Simulation summary

compound  space group  case  theory  remark  result
TeP2O6F2  P-3, No. 147  +0.5% isotropic strain within the (0001) plane  r2SCANh  -  computed band gap 4.99 eV
In3Ga3P5As  P3m1, No. 156  -  GGA-PBEsol  -  formation energy -0.26 eV per atom
hafnium tantalum niobium carbide Hf2TaNbC4  I4/mmm, No. 139  -  r2SCAN meta-GGA  -  lattice constant a 4.553 Å; lattice constant c 9.082 Å; density 11.97 g/cm³; mean distance to the nearest neighbour 2.262 Å
Tl2CaF4  I4/mmm  -  PET-MAD-S 1.6 (machine-learned potential)  -  volume 19.3 Å³ per atom
TaW3Ni2  Fmm2  -  r2SCAN meta-GGA  -  mean distance from Ta to its 15 nearest neighbours 2.908 Å
lanthanum aluminum telluride La2Al2Te  R-3m, No. 166  -  HSE06 hybrid DFT  -  bulk modulus 61 GPa
SnSiC  P-3m1, No. 164  -  HSE06 hybrid DFT  without LO-TO splitting  highest zone-center phonon frequency 890 cm⁻¹
In2Ga3P2As3  R3m, No. 160  -  HSE06 hybrid DFT  -  computed band gap 0.89 eV
barium zirconium titanium nitride Ba2ZrTiN4  P4mm, No. 99  +1.2% isotropic strain within the (001) plane  LAK  -  volume 17.8 Å³ per atom
Pd-Zn compound PdZn2  P-3m1, No. 164  -  revTPSS  -  density of states within about 0.2 eV of the Fermi level 0.343 states/eV per atom; mean Fermi velocity 8.602 10⁵ m/s
lead magnesium tin telluride Pb2MgSnTe4  R3m, No. 160  +1% isotropic strain within the (11-20) plane  CHGNet 0.3.0 (machine-learned potential)  -  volume 33.0 Å³ per atom
cadmium mercury zinc telluride Cd2HgZnTe4  P-4m2, No. 115  -  GGA-PBEsol  without LO-TO splitting  highest zone-center phonon frequency 175 cm⁻¹
Sr2LuSbO6  C2/m, No. 12  -  SevenNet-0 (machine-learned potential)  -  volume 14.1 Å³ per atom
Mn-Ni-Al compound MnNi2Al3  P4/mmm, No. 123  -  r2SCAN meta-GGA  doubtful  volume 12.4 Å³ per atom
Ca4Ir2Pt2C3N  Fmmm, No. 69  in the Sr4Ir2Pt2C3N lattice  PET-OMat-S (machine-learned potential)  -  lowest optical phonon at the zone centre (negative if imaginary) -60.45 cm⁻¹
cobalt nickel palladium silicide Co4NiPd3Si4  I-42m, No. 121  -  GGA-PBEsol  -  formation energy -0.29 eV per atom
copper indium phosphide Cu5InP  P4/mmm, No. 123  -  r2SCAN meta-GGA  -  volume 13.7 Å³ per atom
W-Pd compound WPd3  I4/mmm, No. 139  under 5 GPa pressure  HSE06 hybrid DFT  -  volume 14.4 Å³ per atom
lead cadmium selenide Pb3CdSe4  C2/m, No. 12  -2.25% isotropic strain within the (010) plane  TASK  -  computed smallest direct gap 1.783 eV
In3BN4  P-43m, No. 215  under 6 GPa pressure  vdW-DF3-opt2  -  computed band gap 0.00 eV
Ag3SbSe3  R3c, No. 161  -  GW (G0W0 from r2SCAN)  -  computed smallest direct gap 2.071 eV
L10 NiFe  -  +1.5% (110) biaxial strain, out-of-plane dimension fixed  HSE06 hybrid DFT  doubtful: it relaxed to a cell whose proportions differ from the given one's by over 8%  lowest optical phonon at the zone centre (negative if imaginary) 202.4 cm⁻¹
Hf-V compound HfV5  P-3m1, No. 164  -  r2SCAN+SOC  -  volume 14.7 Å³ per atom
C2H3AgClN  P21/m  at 1.5 GPa  rVV10  -  volume 12.5 Å³ per atom